Computed values

| formula | system | theory | remark | rms EPR linewidth ΔB_rms (whole pattern, In, Ga and H hyperfine structure) [mT] | square root of the second central moment of the full EPR spectrum due to In, Ga and H hyperfine interactions without the nucleus contributing most [mT] | spin delocalization (participation ratio, fraction of the ~160-atom cell) |
|---|---|---|---|---|---|---|
| amorphous oxide with a metal composition of In:Ga:Zn = 5:1:6 | O vacancy with one H 3.5 Å away (charge 0; as H on metal; the missing O was bonded to 3 In; the metals nearest to the vacant site are In at 2.0 Å, In at 2.3 Å, In at 2.5 Å, In at 2.8 Å and Zn at 3.4 Å) | r2SCAN meta-GGA | not checked against measurements; a learned potential made the glass; it may ionize in a larger cell; this form is never the stable one in HSE06 | 290.2 | 21.6 | 0.059 |